Fe5NiAs6 (C2/m, no. 12) | r2SCAN | crystallographic density Dx 7.53 g/cc | cohesive energy of the solid 3.87 eV per atom | density of states at the Fermi level 0.296 per eV per atom
Ni2PtCl6 (P-3m1, no. 164) | r2SCAN | mean atomic volume 22 Å^3/atom